{"formula": "adsorbate-free W (110) facet", "case": "C atom (bonded to 2 H, C and Zn) of intact adsorbed ZnEt2, coverage 0.88 per nm²", "xc": "PBEsol ΔSCF on r²SCAN+rVV10 geometries", "remark": "its lab check passed, but had no case like this; at best metastable, as a reacted form is lower", "core-level C 1s binding energy (from the Fermi level, calibrated to one measured line) [eV]": 283.17}
{"formula": "Si0.5Ge0.5(100)-(2×1) with one F per dimer atom", "case": "etch step F2(g) → F (on a further Ge) + F (on its neighbour Si and the site's own Ge), with the surface's Si-Ge (the named bond) parted (the first reaction of F2 near the Ge-Si back bond of (*Si)2(*SiF)GeF), near the site: one Si atom starts bonded to Si at 2.35, Ge at 2.39, Ge at 2.40, Ge at 2.40 Å, 1.22 nm² cell", "xc": "r²SCAN+rVV10", "remark": "one random arrangement of the alloy", "zero-point correction to the activation barrier (from the adsorbed state) [eV]": -0.02, "zero-point correction to the transition-state energy (relative to the separated reactants) [eV]": 0.00, "zero-point correction to the adsorption energy before reaction [eV]": 0.02, "zero-point correction to the reaction energy (from the separated reactants to the product) [eV]": 0.04}
{"formula": "rutile TiO2 with 1 Ti replaced by La and 1 O by Cl in a supercell of 16 formula units", "case": "lowest arrangement found, stress-free, space group P1, the ideal rutile cell's axes a ≤ b, single domain at 0 K and fixed strain", "xc": "DFT (LDA)", "remark": "the same calculation in r2SCAN+rVV10 missed its lab check; the rutile cell can't hold a distortion that may lower it; functionals disagree on whether it's polar; the cell is polar, so this may be a frozen ferroelectric's response; undoped rutile TiO2 comes out much too soft", "lowest principal static permittivity": 32.6, "middle principal static permittivity": 104, "highest principal static permittivity": 144}
{"formula": "rock-salt CaO with 2 Mg for Ca in 16 formula units", "case": "one quasi-random cell, stress-free, space group Fmmm, pseudocubic axes a ≤ b ≤ c, single domain at 0 K and fixed strain", "xc": "DFT-PBEsol", "remark": "the same calculation in r2SCAN+rVV10 missed its lab check", "mean static permittivity": 18.1, "static permittivity along a": 18.0, "static permittivity along b": 18.1, "static permittivity along c": 18.1}
{"formula": "surface step SiH3N(CH3)2* → N(CH3)2* + SiH3* on Si-terminated tetragonal MoSi2(112) with a preadsorbed CO coverage of 8.1 nm⁻²", "case": "1.24 nm² cell", "xc": "optB88-vdW//rev-vdW-DF2", "remark": "the same calculation in rev-vdW-DF2 missed its lab check on clean surfaces' barriers; the surface itself rearranges; the layer rearranges into a lower form than its reference; the layer has a lower arrangement that the search missed; counts from the reactant's rearranged layer; the top may be too high, as its layer is in a higher form than the reactant's; may include a further rebuilding of the surface", "activation barrier from the adsorbed reactant [eV]": 2.75}
{"formula": "Mo substituting for Si at the Σ5 (310)[001] symmetric tilt grain boundary in fluorite NiSi2", "case": "one solute atom per 0.92 nm²", "xc": "DFT-PBEsol", "remark": "not checked against measurements; the solute relaxes over 1 Å off that site", "segregation energy from its most stable form, off the lattice sites beside an empty Si site, in bulk NiSi2 (negative if bound) (most stable site) [eV]": -0.61}
{"formula": "amorphous In-Ga-Zn-O (In:Ga:Zn = 1:3:2)", "case": "Ga atom (bonded to 4 O; 2.82 Å from the defect) at interstitial H (charge -1; as a hydroxyl; nearest metals Ga at 2.3 Å, Zn at 2.4 Å, Zn at 2.7 Å, In at 2.8 Å and Ga at 2.8 Å)", "xc": "LAK on r²SCAN geometries", "remark": "such values missed their lab check; a learned potential made the glass; metals trap two of the electrons, and in HSE06 such forms are almost never as stable as charge +1; includes a lasting rearrangement of the glass", "quadrupole coupling C_Q of ⁷¹Ga [MHz]": -10.0}
{"formula": "reaction Zr(C2H4)Cp2Cl* → ZrCp2Cl* + C2H4* on Al-terminated D023-ZrAl3(110)", "xc": "r²SCAN+rVV10//rev-vdW-DF2", "remark": "the same calculation in rev-vdW-DF2 missed its lab check; a lower path, on which other bonds change too, may exist; the barrier may be far too high, as the path may not begin at the reactant's lowest pose", "activation barrier from the adsorbed reactant [eV]": 0.71}